Relaxed structures from a DFT study of an O vacancy near the interface of SiO2 on the polar faces of Al0.25Ga0.75N

They can include metastable forms and reference structures, such as a clean host or a free molecule. Learned potentials proposed many of the starting structures, and made any amorphous part.

A reaction's end (Al20Ga59H7N75O72Si33, net moment 1 μB), relaxed in r2SCAN:
266
Lattice="11.4786 0 0 -0.4415 11.4701 0 0.8757 -0.6175 24.9292" pbc="T T T"
N 2.291 8.849 0.422
N 8.482 7.189 0.504
N 4.614 11.072 0.587
N 9.392 4.166 0.678
N 6.23 4.902 0.731
N 3.283 5.727 0.716
N 0.146 6.457 0.696
N 5.413 7.939 0.683
N 1.875 0.424 0.843
N 1.026 3.406 0.837
N 10.753 9.578 0.831
N 7.78 10.331 0.838
N 10.366 1.141 0.921
N 7.216 1.914 0.855
N 4.128 2.707 0.939
Ga 8.018 5.413 1.248
Ga 10.286 7.727 1.228
Ga 4.083 9.306 1.205
Ga 6.788 0.096 1.341
Ga 3.736 0.861 1.301
Ga 11.145 4.71 1.328
Ga 1.91 7.046 1.251
Ga 7.208 8.526 1.309
Al 1.052 10.076 1.267
Al 0.589 1.667 1.442
Ga 9.006 2.402 1.395
Ga 2.779 3.985 1.419
Al 5.011 6.181 1.369
Al 9.481 10.865 1.429
Ga 5.903 3.182 1.489
N 8.029 5.47 3.236
N 1.969 7.037 3.244
N 10.272 7.744 3.208
N 4.103 9.246 3.213
N 1.101 10.006 3.188
N 6.772 0.11 3.292
N 3.723 0.877 3.276
N 0.627 1.666 3.307
N 8.971 2.427 3.339
N 11.167 4.713 3.276
N 5.003 6.239 3.271
N 7.154 8.506 3.255
N 9.443 10.815 3.303
N 5.906 3.228 3.402
N 2.805 4.02 3.353
Ga 1.947 0.35 3.868
Ga 10.323 1.148 3.914
Ga 4.119 2.678 3.936
Ga 1.029 3.46 3.935
Ga 9.389 4.233 3.915
Al 6.315 4.998 3.914
Al 3.258 5.774 3.9
Ga 0.164 6.505 3.864
Ga 8.511 7.244 3.883
Al 5.419 8.009 3.861
Al 2.38 8.783 3.873
Ga 10.783 9.524 3.855
Ga 7.657 10.296 3.907
Ga 4.571 11.041 3.906
Ga 7.207 1.896 3.958
N 1.94 0.371 5.817
N 10.32 1.148 5.849
N 6.324 5.005 5.811
N 3.232 5.792 5.806
N 0.192 6.484 5.841
N 8.523 7.275 5.837
N 5.413 8.057 5.775
N 2.406 8.771 5.805
N 10.778 9.543 5.806
N 7.191 1.87 5.895
N 4.115 2.683 5.876
N 0.997 3.48 5.868
N 9.443 4.249 5.863
N 7.621 10.34 5.864
N 4.6 11.037 5.875
Ga 8.982 2.433 6.444
Ga 2.784 3.995 6.448
Al 11.185 4.734 6.443
Al 1.93 7.019 6.422
Ga 10.303 7.769 6.443
Al 4.143 9.286 6.45
Ga 1.062 10.061 6.449
Ga 9.429 10.817 6.426
Al 6.765 0.12 6.474
Ga 3.706 0.874 6.465
Ga 0.618 1.66 6.455
Ga 5.899 3.22 6.483
Ga 8.079 5.495 6.51
Ga 5.011 6.28 6.502
Ga 7.176 8.536 6.489
N 11.188 4.717 8.328
N 1.937 7.011 8.332
N 6.762 0.146 8.37
N 3.686 0.927 8.419
N 0.657 1.628 8.399
N 8.983 2.428 8.365
N 5.871 3.266 8.439
N 2.821 3.966 8.386
N 10.277 7.797 8.39
N 4.185 9.267 8.37
N 1.073 10.132 8.428
N 9.436 10.816 8.36
N 8.036 5.48 8.465
N 5.066 6.286 8.501
N 7.14 8.515 8.455
Al 4.123 2.717 8.936
Ga 0.127 6.507 8.947
Ga 2.398 8.802 8.938
Al 1.969 0.426 9.01
Ga 10.317 1.147 8.954
Ga 7.215 1.947 9.014
Ga 1.039 3.447 9.02
Ga 9.423 4.209 9.011
Ga 3.282 5.731 9.041
Ga 10.756 9.569 9.024
Ga 7.659 10.32 8.984
Ga 4.567 11.079 9.033
Al 6.323 4.989 9.137
Ga 8.517 7.273 9.103
Al 5.433 8.047 9.162
N 4.091 2.767 10.775
N 10.323 1.172 10.859
N 9.443 4.154 10.921
N 0.167 6.541 10.873
N 2.371 8.761 10.913
N 7.7 10.332 10.897
N 2.001 0.449 10.961
N 7.27 1.957 10.967
N 1.008 3.382 10.963
N 3.215 5.783 11.032
N 8.546 7.273 11.048
N 10.788 9.609 11.012
N 4.546 11.059 11.016
N 6.316 4.97 11.104
Al 1.883 7.012 11.218
N 5.37 8.119 11.151
Ga 1.107 10.117 11.379
Ga 6.803 0.152 11.508
Ga 3.827 1.036 11.512
Al 0.575 1.619 11.52
Al 9.037 2.419 11.543
Ga 11.201 4.726 11.528
Ga 9.434 10.889 11.505
Ga 5.829 3.116 11.57
Ga 2.763 3.943 11.651
Ga 8.164 5.44 11.672
Ga 10.332 7.78 11.744
Ga 7.242 8.585 11.687
Ga 4.991 6.267 11.827
Al 3.99 9.375 11.75
O 5.088 1.97 13.009
O 11.807 1.106 13.159
O 9.351 2.198 13.234
H 2.814 3.826 13.169
O 7.016 -0.04 13.275
O 11.345 5.181 13.275
H 10.549 7.919 13.254
O 3.071 9.672 13.287
O 8.654 5.237 13.396
O 7.629 8.978 13.445
O 9.217 11.103 13.588
O 4.996 6.143 13.658
Si 10.379 1.164 13.909
Si 7.658 10.49 13.985
Si 10.043 5.239 14.215
Si 5.201 2.182 14.638
O 6.396 3.287 14.86
Si 2.99 9.315 14.916
O 3.453 7.769 15.016
H 5.117 9.8 14.976
O 3.734 2.662 15.118
Si 4.227 6.355 15.066
O 3.065 5.214 15.238
O 10.011 6.553 15.203
O 10.165 4.008 15.26
O 5.538 0.848 15.472
O 10.667 1.464 15.465
O 7.286 10.708 15.55
O 1.177 3.265 15.676
O 1.534 9.339 15.694
Si 2.727 3.731 15.8
Si 5.668 10.854 15.844
Si 11.099 2.951 16.018
O 7.766 5.425 15.977
Si 7.146 3.912 16.167
O 5.176 6.406 16.414
Si 8.896 6.57 16.36
O 8.456 8.131 16.637
O 10.695 9.581 16.735
O 8.185 2.845 16.807
Si 0.772 9.288 17.132
O 5.985 4.094 17.288
O 3.048 3.735 17.361
O 5.206 10.525 17.355
Si 9.276 9.274 17.465
O 10.68 2.989 17.594
Si 5.647 5.607 17.769
O 9.495 6.093 17.792
O 8.41 10.6 17.815
O 0.922 7.858 17.932
Si 9.141 2.847 18.134
O 1.353 10.449 18.139
O 6.964 6.136 18.601
Si 3.122 4.54 18.737
O 4.411 5.527 18.799
O 1.815 5.479 18.895
O 9.725 8.775 18.947
Si 4.97 11 18.892
O 4.422 0.823 18.975
O 8.995 1.482 18.969
Si 8.492 5.667 18.996
Si 8.428 -0.014 19.139
O 8.659 4.054 19.118
Si 1.363 6.991 19.249
O 6.852 0.039 19.389
Si 1.63 -0.47 19.671
O 4.434 9.704 19.732
O 3.295 3.342 19.791
O 2.066 1.07 19.904
O 2.637 7.734 19.914
Si 3.543 1.761 19.995
O 11.13 10.794 20.094
Si 9.914 9.75 20.24
O 11.63 6.783 20.33
O 8.969 6.382 20.36
O 8.619 10.691 20.428
Si 3.254 9.042 20.64
O 2.08 10.15 20.717
Si 10.244 7.05 21.107
O 4.356 1.799 21.39
O 10.133 8.645 21.377
O 5.742 -0.311 22.102
O 3.621 8.605 22.171
Si 5.242 1.14 22.547
O 10.143 6.431 22.637
O 5.323 4.152 23.242
O 1.528 7.332 23.239
O 6.138 8.634 23.156
O 6.457 1.925 23.295
O 11.494 4.247 23.282
O 2.739 4.724 23.336
O 10.178 1.908 23.383
O 8.772 4.095 23.37
O 7.405 6.253 23.399
O 1.536 0.886 23.481
O 4.691 6.596 23.526
Si 2.696 8.387 23.505
Ga 6.013 10.369 23.538
O 8.195 -0.559 23.571
O 8.729 8.332 23.56
O 2.05 9.89 23.618
O 10.333 10.351 23.604
O 4.112 0.723 23.712
Ga 7.01 3.7 23.702
Ga 1.168 5.585 23.666
Si 8.958 6.748 23.697
Si 10.201 3.456 23.788
Si 4.194 5.074 23.843
Si 6.152 7.234 23.834
Ga 11.275 0.594 23.868
Si 2.722 -0.03 24.009
Si 8.861 9.86 23.993
H 1.931 2.784 24.741
H 11.57 9.047 24.738
H 8.061 1.266 24.758
H 5.077 2.129 24.853

A reaction's end (Al20Ga59H7N75O72Si33, net moment 1 μB), relaxed in HSE06:
266
Lattice="11.4786 0 0 -0.4415 11.4701 0 0.8757 -0.6175 24.9292" pbc="T T T"
N 8.494 7.195 0.502
N 2.297 8.852 0.465
N 4.621 11.076 0.602
N 9.397 4.172 0.696
N 3.291 5.732 0.731
N 0.157 6.459 0.72
N 5.422 7.945 0.702
N 6.235 4.909 0.754
N 1.879 0.429 0.887
N 10.367 1.148 0.942
N 7.218 1.919 0.879
N 1.029 3.409 0.863
N 10.752 9.578 0.859
N 7.782 10.334 0.856
N 4.126 2.71 0.964
Ga 10.291 7.727 1.244
Ga 4.091 9.313 1.224
Ga 3.743 0.862 1.323
Ga 11.148 4.714 1.347
Ga 8.024 5.423 1.256
Ga 1.917 7.047 1.276
Ga 7.217 8.525 1.314
Al 1.049 10.08 1.293
Ga 6.79 0.098 1.356
Ga 9.006 2.408 1.411
Ga 2.782 3.99 1.434
Al 5.014 6.188 1.385
Al 9.483 10.869 1.444
Al 0.588 1.67 1.467
Ga 5.902 3.186 1.506
N 8.025 5.468 3.244
N 10.268 7.738 3.223
N 4.098 9.244 3.226
N 1.095 10.001 3.211
N 6.765 0.107 3.305
N 3.719 0.874 3.296
N 0.62 1.664 3.33
N 11.161 4.711 3.292
N 4.997 6.237 3.286
N 1.965 7.033 3.263
N 7.15 8.501 3.261
N 9.437 10.811 3.317
N 8.964 2.426 3.353
N 5.899 3.226 3.417
N 2.799 4.02 3.368
Ga 1.942 0.345 3.879
Ga 10.314 1.144 3.923
Ga 4.112 2.677 3.948
Ga 1.022 3.459 3.947
Ga 9.382 4.231 3.924
Al 6.31 4.995 3.922
Al 3.252 5.771 3.916
Ga 0.159 6.5 3.879
Ga 8.503 7.24 3.892
Al 5.413 8.007 3.869
Al 2.376 8.777 3.888
Ga 10.776 9.519 3.866
Ga 7.649 10.291 3.91
Ga 4.565 11.037 3.919
Ga 7.199 1.892 3.965
N 1.924 0.357 5.827
N 6.31 4.994 5.817
N 3.218 5.781 5.82
N 8.507 7.265 5.843
N 5.399 8.046 5.781
N 2.391 8.761 5.817
N 10.765 9.532 5.817
N 10.303 1.136 5.856
N 7.175 1.861 5.898
N 4.099 2.674 5.886
N 0.983 3.468 5.877
N 9.43 4.238 5.87
N 0.179 6.473 5.855
N 7.606 10.328 5.865
N 4.583 11.026 5.885
Ga 8.964 2.421 6.443
Al 1.917 7.009 6.434
Ga 10.288 7.756 6.444
Ga 9.411 10.805 6.426
Al 6.751 0.108 6.473
Ga 3.688 0.865 6.469
Ga 0.601 1.646 6.455
Ga 5.882 3.208 6.485
Ga 2.766 3.984 6.457
Al 11.171 4.718 6.452
Ga 8.064 5.483 6.511
Ga 4.997 6.268 6.503
Ga 7.16 8.526 6.488
Al 4.127 9.273 6.454
Ga 1.047 10.05 6.459
N 11.169 4.691 8.338
N 1.919 7 8.346
N 6.742 0.131 8.365
N 3.656 0.912 8.419
N 0.627 1.605 8.396
N 8.954 2.41 8.36
N 5.848 3.247 8.44
N 2.791 3.948 8.393
N 10.254 7.776 8.387
N 4.158 9.25 8.371
N 1.05 10.113 8.444
N 9.406 10.795 8.358
N 8.015 5.46 8.461
N 5.043 6.264 8.495
N 7.118 8.499 8.451
Ga 10.286 1.129 8.939
Al 4.098 2.701 8.935
Ga 0.106 6.487 8.938
Al 1.941 0.413 9.013
Ga 7.19 1.928 9.015
Ga 1.015 3.411 9.031
Ga 9.397 4.184 9.007
Ga 3.26 5.711 9.043
Ga 2.38 8.788 8.956
Ga 10.723 9.547 9.014
Ga 7.628 10.303 8.983
Ga 4.545 11.066 9.014
Al 6.301 4.97 9.132
Ga 8.492 7.251 9.092
Al 5.409 8.024 9.15
N 10.268 1.141 10.836
N 4.059 2.746 10.771
N 9.415 4.117 10.916
N 0.142 6.516 10.859
N 7.661 10.308 10.903
N 1.964 0.428 10.969
N 7.235 1.931 10.967
N 0.968 3.318 10.977
N 3.182 5.757 11.027
N 8.516 7.246 11.031
N 2.34 8.749 10.952
N 10.743 9.584 11.003
N 4.52 11.05 10.973
N 6.295 4.944 11.092
N 5.338 8.086 11.121
Al 1.855 6.989 11.213
Ga 1.054 10.101 11.347
Ga 6.767 0.131 11.514
Ga 3.798 1.01 11.488
Al 0.503 1.549 11.545
Al 9 2.383 11.543
Ga 11.179 4.69 11.498
Ga 9.391 10.862 11.479
Ga 5.797 3.097 11.565
Ga 2.724 3.912 11.648
Ga 8.142 5.414 11.656
Ga 10.298 7.747 11.726
Ga 7.201 8.548 11.663
Al 3.998 9.372 11.729
Ga 4.964 6.238 11.807
O 5.057 1.987 13.007
O 11.624 0.82 13.103
O 9.295 2.094 13.225
H 2.773 3.807 13.171
O 11.378 5.139 13.233
H 10.518 7.889 13.24
O 6.833 -0.14 13.277
O 3.255 9.731 13.304
O 8.69 5.23 13.364
O 7.479 8.883 13.434
O 4.996 6.05 13.63
O 8.965 11.022 13.819
Si 10.245 1.018 13.949
Si 7.389 10.358 14.059
Si 10.081 5.195 14.17
Si 5.172 2.195 14.634
O 6.41 3.253 14.851
Si 3.381 9.393 14.913
Si 4.276 6.341 15.046
O 3.622 7.803 14.977
O 3.739 2.757 15.11
O 10.177 3.942 15.179
O 10.106 6.487 15.17
O 3.046 5.282 15.263
O 10.693 1.429 15.443
O 5.389 0.841 15.464
O 6.687 10.318 15.532
O 1.19 3.27 15.638
Si 2.718 3.789 15.805
O 2.018 9.58 15.84
Si 5.112 10.731 15.819
O 7.818 5.431 15.94
Si 11.12 2.921 15.964
Si 7.181 3.918 16.124
Si 8.984 6.553 16.312
O 5.237 6.373 16.38
O 8.678 8.15 16.538
O 10.99 9.553 16.601
O 8.232 2.861 16.741
Si 1.051 9.381 17.139
O 6.04 4.086 17.265
Si 9.544 9.293 17.312
O 3.008 3.78 17.373
O 4.747 10.507 17.38
O 10.716 2.993 17.54
O 8.649 10.633 17.549
Si 5.702 5.595 17.741
O 9.546 6.072 17.752
O 1.175 7.943 17.935
Si 9.177 2.846 18.066
O 1.414 10.548 18.229
O 7.021 6.124 18.563
Si 3.161 4.575 18.748
O 9.006 1.457 18.842
O 4.468 5.535 18.769
O 9.957 8.849 18.818
Si 8.5 -0.065 18.872
Si 8.544 5.645 18.95
Si 4.927 11 18.903
O 6.918 -0.097 19.036
O 1.882 5.536 18.959
O 4.517 0.891 19.147
O 8.703 4.034 19.074
Si 1.463 7.06 19.285
Si 1.668 -0.411 19.763
O 3.35 3.388 19.809
O 4.478 9.756 19.858
O 2.114 1.121 20.008
O 2.712 7.759 20.034
Si 3.582 1.825 20.098
Si 9.967 9.779 20.151
O 8.627 10.658 20.193
O 11.168 10.849 20.183
O 9.034 6.364 20.302
O 11.671 6.89 20.306
H 6.816 8.284 20.441
Si 3.293 9.089 20.738
O 2.104 10.18 20.792
Si 10.262 7.084 21.07
O 10.055 8.671 21.302
O 4.335 1.901 21.523
O 5.814 -0.225 22.107
O 3.649 8.684 22.277
Si 5.25 1.177 22.612
O 10.143 6.472 22.602
O 5.361 4.221 23.236
O 6.163 8.655 23.192
O 11.492 4.283 23.306
O 1.563 7.328 23.27
O 10.207 1.931 23.398
O 6.432 1.965 23.396
O 8.786 4.116 23.396
O 2.765 4.727 23.357
O 7.417 6.277 23.411
O 1.556 0.895 23.531
Ga 6.028 10.393 23.541
O 8.214 -0.546 23.594
O 4.692 6.63 23.561
O 8.75 8.348 23.575
Si 2.7 8.398 23.575
O 10.345 10.362 23.644
Ga 7.022 3.739 23.733
Ga 1.198 5.585 23.692
Si 8.975 6.765 23.688
O 2.004 9.879 23.701
O 4.137 0.654 23.751
Si 10.213 3.475 23.809
Ga 11.287 0.606 23.888
Si 4.214 5.099 23.857
Si 6.164 7.25 23.856
Si 8.873 9.87 24.017
Si 2.722 -0.042 24.059
H 8.056 1.272 24.785
H 1.931 2.771 24.769
H 11.574 9.06 24.769
H 5.098 2.129 24.881

A reaction's end (Al20Ga59H7N75O72Si33, net moment 1 μB), relaxed in HSE06:
266
Lattice="11.4786 0 0 -0.4415 11.4701 0 0.8757 -0.6175 24.9292" pbc="T T T"
N 2.299 8.852 0.437
N 8.486 7.196 0.512
N 4.619 11.077 0.602
N 9.396 4.172 0.69
N 6.232 4.905 0.741
N 3.289 5.73 0.726
N 0.154 6.461 0.71
N 5.418 7.945 0.698
N 10.758 9.581 0.845
N 1.882 0.427 0.86
N 10.368 1.148 0.936
N 7.219 1.92 0.87
N 4.131 2.708 0.95
N 1.031 3.409 0.852
N 7.782 10.333 0.858
Ga 10.292 7.731 1.237
Ga 4.087 9.311 1.216
Ga 3.742 0.864 1.317
Ga 11.149 4.714 1.338
Ga 8.02 5.419 1.252
Ga 1.916 7.051 1.261
Ga 7.212 8.527 1.318
Al 1.057 10.078 1.276
Ga 6.792 0.101 1.353
Ga 9.008 2.409 1.406
Ga 2.785 3.988 1.426
Al 5.014 6.185 1.377
Al 9.487 10.87 1.438
Al 0.592 1.669 1.452
Ga 5.904 3.187 1.499
N 8.031 5.474 3.24
N 10.273 7.746 3.215
N 4.105 9.25 3.22
N 1.104 10.008 3.197
N 6.773 0.114 3.302
N 3.726 0.88 3.287
N 0.629 1.669 3.317
N 8.972 2.432 3.348
N 11.168 4.717 3.284
N 5.004 6.242 3.278
N 1.971 7.041 3.251
N 7.155 8.508 3.262
N 9.445 10.818 3.311
N 5.907 3.231 3.41
N 2.808 4.025 3.359
Ga 1.95 0.352 3.871
Ga 10.324 1.152 3.915
Ga 4.121 2.683 3.942
Ga 1.03 3.465 3.938
Ga 9.389 4.238 3.919
Al 6.317 5.002 3.918
Al 3.26 5.778 3.905
Ga 0.167 6.508 3.868
Ga 8.51 7.246 3.888
Al 5.42 8.013 3.865
Al 2.384 8.784 3.879
Ga 10.785 9.526 3.857
Ga 7.657 10.299 3.909
Ga 4.573 11.044 3.913
Ga 7.208 1.9 3.963
N 1.94 0.372 5.819
N 10.32 1.151 5.849
N 6.323 5.007 5.813
N 3.232 5.794 5.81
N 0.191 6.488 5.843
N 8.521 7.278 5.839
N 5.414 8.059 5.776
N 2.406 8.774 5.809
N 10.778 9.545 5.808
N 7.19 1.874 5.898
N 4.114 2.685 5.88
N 0.997 3.482 5.868
N 9.441 4.252 5.865
N 7.62 10.341 5.864
N 4.598 11.039 5.878
Ga 8.982 2.435 6.442
Ga 2.783 3.998 6.447
Al 11.184 4.735 6.441
Al 1.93 7.021 6.422
Ga 10.302 7.771 6.441
Al 4.145 9.287 6.448
Ga 1.06 10.064 6.447
Ga 9.427 10.82 6.421
Al 6.764 0.121 6.473
Ga 3.705 0.876 6.464
Ga 0.617 1.662 6.45
Ga 5.897 3.223 6.482
Ga 8.077 5.498 6.509
Ga 5.011 6.283 6.499
Ga 7.175 8.539 6.487
N 11.185 4.717 8.324
N 1.936 7.013 8.334
N 6.758 0.148 8.368
N 3.684 0.927 8.416
N 0.653 1.631 8.393
N 8.98 2.429 8.361
N 5.869 3.269 8.436
N 2.818 3.968 8.382
N 10.272 7.797 8.386
N 4.183 9.269 8.366
N 1.069 10.133 8.425
N 9.431 10.817 8.353
N 8.033 5.481 8.461
N 5.064 6.288 8.494
N 7.138 8.517 8.451
Ga 10.313 1.147 8.944
Al 4.121 2.72 8.929
Ga 0.122 6.507 8.936
Ga 2.398 8.805 8.929
Al 1.965 0.43 8.998
Ga 7.212 1.949 9.008
Ga 1.036 3.447 9.013
Ga 9.418 4.21 9.003
Ga 3.283 5.731 9.034
Ga 10.747 9.569 9.014
Ga 7.654 10.322 8.978
Ga 4.565 11.078 9.026
Al 6.319 4.992 9.134
Ga 8.512 7.273 9.098
Al 5.432 8.047 9.156
N 10.317 1.17 10.845
N 4.087 2.766 10.767
N 1.996 0.449 10.947
N 9.439 4.156 10.911
N 0.165 6.541 10.861
N 2.363 8.766 10.904
N 7.694 10.335 10.889
N 7.265 1.957 10.957
N 1.001 3.382 10.954
N 3.211 5.787 11.02
N 8.539 7.273 11.041
N 10.778 9.611 10.999
N 4.54 11.058 11.008
N 6.31 4.97 11.1
N 5.368 8.117 11.141
Al 1.88 7.014 11.191
Ga 1.093 10.119 11.339
Ga 6.798 0.153 11.5
Ga 3.819 1.034 11.487
Al 0.566 1.618 11.502
Al 9.035 2.419 11.526
Ga 11.196 4.727 11.519
Ga 9.427 10.891 11.497
Ga 5.825 3.116 11.561
Ga 2.757 3.945 11.635
Ga 8.158 5.439 11.664
Ga 10.328 7.779 11.729
Ga 7.237 8.589 11.677
Al 3.987 9.369 11.741
Ga 4.984 6.27 11.819
O 5.082 1.99 13.004
O 11.801 1.085 13.134
O 9.361 2.2 13.212
H 2.812 3.831 13.158
H 10.549 7.92 13.243
O 7.006 -0.036 13.265
O 11.329 5.189 13.26
O 3.097 9.629 13.287
O 8.649 5.233 13.386
O 7.618 8.991 13.433
O 9.201 11.109 13.573
O 4.979 6.162 13.651
Si 10.378 1.162 13.887
Si 7.644 10.498 13.976
Si 10.034 5.236 14.206
Si 5.192 2.184 14.633
O 6.387 3.28 14.874
Si 3.004 9.308 14.92
H 5.118 9.791 14.958
O 3.729 2.667 15.117
Si 4.229 6.352 15.069
O 3.473 7.771 15.065
O 10.172 4.006 15.247
O 3.064 5.214 15.223
O 9.998 6.544 15.196
O 10.676 1.465 15.439
O 5.516 0.841 15.453
O 7.267 10.713 15.539
O 1.177 3.264 15.67
O 1.547 9.324 15.697
Si 2.724 3.737 15.794
Si 5.648 10.851 15.828
Si 11.101 2.947 16.002
O 7.761 5.414 15.978
Si 7.144 3.903 16.173
O 5.182 6.372 16.413
Si 8.891 6.558 16.357
O 8.463 8.119 16.639
O 10.71 9.551 16.731
O 8.192 2.844 16.799
Si 0.786 9.27 17.131
O 5.996 4.077 17.305
O 5.184 10.523 17.339
O 3.037 3.755 17.354
Si 9.291 9.258 17.46
O 10.681 2.975 17.577
Si 5.652 5.589 17.773
O 9.49 6.078 17.786
O 8.435 10.591 17.797
O 0.945 7.849 17.943
Si 9.147 2.839 18.122
O 1.35 10.439 18.136
O 6.967 6.119 18.605
Si 3.125 4.534 18.741
O 4.417 5.515 18.802
O 8.992 1.473 18.95
O 1.822 5.47 18.927
O 9.733 8.769 18.943
Si 4.973 10.983 18.883
O 4.437 0.809 18.989
Si 8.495 5.65 18.991
Si 8.438 -0.026 19.114
O 8.671 4.041 19.113
Si 1.372 6.985 19.265
O 6.864 0.007 19.361
Si 1.636 -0.482 19.666
O 4.441 9.692 19.731
O 3.303 3.323 19.775
O 2.075 1.055 19.898
O 2.646 7.723 19.931
Si 3.55 1.747 19.996
O 11.141 10.778 20.098
Si 9.917 9.745 20.232
O 11.632 6.793 20.338
O 8.977 6.367 20.351
O 8.63 10.693 20.407
Si 3.262 9.035 20.644
O 2.089 10.14 20.706
Si 10.238 7.049 21.104
O 4.348 1.795 21.398
O 10.113 8.642 21.372
O 5.758 -0.292 22.121
O 3.62 8.613 22.179
Si 5.238 1.15 22.558
O 10.127 6.441 22.635
O 5.341 4.194 23.239
O 6.138 8.643 23.181
O 6.435 1.948 23.309
O 11.491 4.268 23.3
O 1.546 7.333 23.262
O 10.195 1.923 23.397
O 8.776 4.1 23.391
O 2.753 4.729 23.352
O 7.405 6.266 23.414
O 1.54 0.883 23.511
Si 2.708 8.389 23.521
O 8.202 -0.553 23.601
O 4.687 6.618 23.551
O 8.727 8.341 23.579
O 2.063 9.89 23.641
Ga 6.02 10.379 23.553
O 10.334 10.355 23.639
O 4.114 0.722 23.722
Ga 7.012 3.713 23.71
Ga 1.184 5.587 23.682
Si 8.957 6.758 23.706
Si 10.207 3.468 23.803
Ga 11.277 0.599 23.883
Si 4.204 5.09 23.854
Si 6.155 7.243 23.852
Si 2.729 -0.031 24.03
Si 8.864 9.864 24.019
H 8.064 1.268 24.776
H 1.934 2.778 24.758
H 11.576 9.058 24.755
H 5.084 2.121 24.865
